First-principles data

| crystal | symmetry | case | method | result |
|---|---|---|---|---|
| LiTl2InF6 | Fm-3m | -1% uniaxial strain along [001] | PBE | lowest optical phonon at the zone centre (negative if imaginary) 44.18 cm⁻¹; mean electronic relative permittivity 3.074; long-wavelength refractive index (mean over directions) 1.753; birefringence (extraordinary less ordinary index) 0.003 |
| Mg2Mn3AlSe8 | R-3m | +2% biaxial strain in the (11-20) plane | PBEsol | strain normal to the (11-20) plane -1.896 % |